Formula & Space group & Theory & Volume-normalized absorption cross section of a small nanosphere in water (400–700 nm) [μm²/μm³] & Volume-normalized absorption cross section of a small nanosphere in water (700–1350 nm) [μm²/μm³] \\
\hline
AlMg₂Sr & Cmcm & r2SCAN & 16 & 3.7 \\
Ir₇Ca₄As₆ & Im3̄m & r2SCAN & 12 & 4.5 \\
ZnRhTiMg & P4mm & r2SCAN & 11 & 5.0 \\
Y2PdCu3 & Fmmm & r2SCAN & 24 & 4.0 \\
B2 LaMg & Pm-3m & r2SCAN & 20 & 4.5 \\
Ga₄Mg₇Sr₃ & C2/m & r2SCAN & 18 & 4.9 \\
Zn₄MgCa₂Ge₃ & P4̄m2 & r2SCAN & 10 & 5.7 \\
InZnSb₂ & I4̄2d & r²SCAN+rVV10 & 10 & 19 \\
SnTl₄Se₃ & I4/mcm & r²SCAN+rVV10 & 7.2 & 1.9 \\
Co₅Sc & F4̄3m & r2SCAN & 13 & 3.5 \\
ZnMgY₆ & I4/mmm & r2SCAN & 19 & 6.5 \\
CuTi4N3 & P63/mmc & r2SCAN & 23 & 5.0 \\
CuPt-ordered In₂SbAs & R3m & r²SCAN+rVV10 & 8.4 & 1.4 \\
Al₅Pd₆Sc & Cmmm & r2SCAN & 24 & 6.3 \\
In₂Cd₂PdNiLi₂ & P4̄m2 & r2SCAN & 20 & 5.5 \\
Ba3Zn2In3 & Cmcm & r2SCAN & 17 & 6.7 \\